{"formula": "Ni3Tl2S2", "sg": "R-3m", "xc": "r2SCAN meta-GGA", "volumetric mass density [g/cm3]": 8.93, "energy above the convex hull of competing phases [meV/atom]": 0, "cohesive energy [eV per atom]": 3.77, "electronic density of states at the Fermi level N(E_F) [per eV per atom]": 0.55}
{"formula": "Mn3Co4Ga", "sg": "I4/mmm", "xc": "r2SCAN meta-GGA", "formation enthalpy [eV per atom]": -0.16}
{"formula": "SmCr2Si2", "sg": "I4/mmm", "xc": "DFT (PBEsol)", "formation enthalpy [eV per atom]": -0.47}
{"formula": "sillenite Bi25FeO40", "sg": "P23", "xc": "r2SCAN+U", "remark": "the magnetic order is undecided", "net spin moment [μ_B/atom]": 0.08}
{"formula": "CuMnOSe", "sg": "Pmmn", "xc": "r2SCAN+rVV10", "volumetric mass density [g/cm3]": 6.01, "energy above the convex hull of competing phases [meV/atom]": 61, "cohesive energy [eV per atom]": 4.36, "electronic density of states at the Fermi level N(E_F) [per eV per atom]": 0.39}
{"formula": "TaMoO4(100) surface", "sg": "I4_1md", "xc": "r2SCAN meta-GGA", "ionisation energy [eV]": 4.99}
{"formula": "LiAgGeO2", "sg": "P1", "xc": "r2SCAN meta-GGA", "volumetric mass density [g/cm3]": 6.46, "energy above the convex hull of competing phases [meV/atom]": 46, "cohesive energy [eV per atom]": 4.31, "electronic density of states at the Fermi level N(E_F) [per eV per atom]": 0.07}
{"formula": "NbCrC2", "sg": "R-3m", "xc": "DFT (PBEsol)", "mean atomic volume [Å³/atom]": 9.7}